First-principles data

crystal & symmetry & functional & result \\
\hline
kröhnkite-type Na2Cd(SeO4)2·2H2O & - & r2SCAN & elastic constant (C46) 0.3 GPa \\
monoclinic LiSrSbS3 & P21/c, No. 14 & r2SCAN & elastic constant (C11) 66.5 GPa; elastic constant (C12) 15.2 GPa; elastic constant (C13) 17.3 GPa; elastic constant (C22) 58.5 GPa; elastic constant (C23) 23.9 GPa; elastic constant (C33) 43.2 GPa \\
monoclinic Ca2Fe2Ge2N & C2/m, No. 12 & r2SCAN & elastic constant (C46) 10.7 GPa \\
orthorhombic Ti3Ga2Al & Cmmm, No. 65 & r2SCAN & elastic constant (C11) 200 GPa; elastic constant (C12) 87.9 GPa; elastic constant (C13) 88.7 GPa; elastic constant (C22) 200 GPa; elastic constant (C23) 89.1 GPa; elastic constant (C33) 200 GPa \\
tetragonal La3YIn4 & P4/mmm, No. 123 & r2SCAN & elastic constant (C11) 66.8 GPa; elastic constant (C12) 47.2 GPa; elastic constant (C13) 46.4 GPa; elastic constant (C33) 69.9 GPa; elastic constant (C44) 40.4 GPa; elastic constant (C66) 44.3 GPa \\
Ba2CaGa & P4/mmm & r2SCAN & elastic constant (C11) 34.1 GPa; elastic constant (C12) 9.2 GPa; elastic constant (C13) 11.2 GPa; elastic constant (C33) 20.4 GPa; elastic constant (C44) 12.8 GPa; elastic constant (C66) 13.6 GPa \\
Sc2VC2 & C2/c & r2SCAN & elastic constant (C44) 90.6 GPa; elastic constant (C55) 137 GPa; elastic constant (C66) 95.2 GPa; elastic constant (C15) -20.1 GPa; elastic constant (C25) 13.7 GPa; elastic constant (C35) -17.0 GPa \\
orthorhombic ZrSe2Cl12 & Fdd2, No. 43 & r2SCAN+rVV10 & elastic constant (C44) 8.9 GPa; elastic constant (C55) 9.5 GPa; elastic constant (C66) 4.6 GPa \\
orthorhombic Rb2CuCl3 & Pnma, No. 62 & r2SCAN+rVV10 & elastic constant (C44) 11.5 GPa; elastic constant (C55) 14.3 GPa; elastic constant (C66) 9.6 GPa \\
tetragonal BaRuInGa2 & P4/mmm, No. 123 & r2SCAN & elastic constant (C11) 191 GPa; elastic constant (C12) 21.8 GPa; elastic constant (C13) 15.5 GPa; elastic constant (C33) 194 GPa; elastic constant (C44) 20.3 GPa; elastic constant (C66) 31.2 GPa \\
monoclinic SrCa5S6 & C2/m, No. 12 & r2SCAN & elastic constant (C11) 112 GPa; elastic constant (C12) 30.0 GPa; elastic constant (C13) 36.7 GPa; elastic constant (C22) 112 GPa; elastic constant (C23) 36.6 GPa; elastic constant (C33) 105 GPa \\
hexagonal Sc6CuTe2 & P-62m, No. 189 & r2SCAN & elastic constant (C11) 138 GPa; elastic constant (C12) 56.2 GPa; elastic constant (C13) 44.1 GPa; elastic constant (C33) 123 GPa; elastic constant (C44) 59.1 GPa \\
rhombohedral lanthanum (La) & R-3m, No. 166 & r2SCAN & elastic constant (C11) 44.4 GPa; elastic constant (C12) 17.5 GPa; elastic constant (C13) 9.9 GPa; elastic constant (C33) 51.6 GPa; elastic constant (C44) 12.7 GPa; elastic constant (C14) 2.6 GPa \\
orthorhombic GaCrSe3 & Cmc21, No. 36 & r2SCAN+rVV10 & elastic constant (C44) 6.3 GPa; elastic constant (C55) 41.2 GPa; elastic constant (C66) 16.7 GPa \\
orthorhombic ordered BaSe0.2S0.8 & Immm, No. 71 & r2SCAN+rVV10 & elastic constant (C44) 18.0 GPa; elastic constant (C55) 43.5 GPa; elastic constant (C66) 18.0 GPa \\
MnRu3 & P63/mmc & r2SCAN & elastic constant (C11) 439 GPa; elastic constant (C12) 168 GPa; elastic constant (C13) 120 GPa; elastic constant (C33) 427 GPa; elastic constant (C44) 117 GPa \\
CaIr6Si4 & P-6m2 & r2SCAN & elastic constant (C11) 399 GPa; elastic constant (C12) 168 GPa; elastic constant (C13) 180 GPa; elastic constant (C33) 370 GPa; elastic constant (C44) 115 GPa \\
monoclinic Sc6CS2 & P21/c, No. 14 & r2SCAN & elastic constant (C11) 139 GPa; elastic constant (C12) 50.7 GPa; elastic constant (C13) 36.5 GPa; elastic constant (C22) 164 GPa; elastic constant (C23) 60.2 GPa; elastic constant (C33) 149 GPa \\
monoclinic Au2GeP2 & C2/m, No. 12 & r2SCAN & elastic constant (C44) 17.8 GPa; elastic constant (C55) 40.6 GPa; elastic constant (C66) 13.6 GPa; elastic constant (C15) -19.9 GPa; elastic constant (C25) -7.3 GPa; elastic constant (C35) 4.3 GPa \\
tetragonal U4Al7Si5 & I4/mmm, No. 139 & r2SCAN & elastic constant (C11) 164 GPa; elastic constant (C12) 43.3 GPa; elastic constant (C13) 39.5 GPa; elastic constant (C33) 164 GPa; elastic constant (C44) 86.0 GPa; elastic constant (C66) 86.0 GPa \\
monoclinic Mn2Pd8Sn & C2/m, No. 12 & r2SCAN & elastic constant (C46) -0.3 GPa \\
six-layer hexagonal barium ruthenate & - & r2SCAN & elastic constant (C11) 246 GPa; elastic constant (C12) 95.9 GPa; elastic constant (C13) 99.0 GPa; elastic constant (C33) 239 GPa; elastic constant (C44) 47.0 GPa \\
orthorhombic Bi2FeIrO8 & Cmmm, No. 65 & r2SCAN+U & elastic constant (C44) 53.3 GPa; elastic constant (C55) 97.6 GPa; elastic constant (C66) 27.0 GPa \\
monoclinic C15H10AgN5O4 & P21, No. 4 & r2SCAN+rVV10 & elastic constant (C46) -0.3 GPa \\